[HSE06] LaFe₂GeN (Cmcm): calculated band gap = 0.00 eV
[r2SCAN] Ba2Au3As (Fmmm): calculated band gap = 0.00 eV
[r2SCAN] Ni₂Ga₂Sn (P3̄m1): calculated band gap = 0.00 eV
[r²SCAN+rVV10] Rb₃Pb₂I₂Br₅ (I4/mmm): calculated band gap = 2.25 eV